First-principles data

When Pt2PdCoO6 (Cmmm) is calculated with r²SCAN+U, the formation enthalpy is -0.89 eV per atom.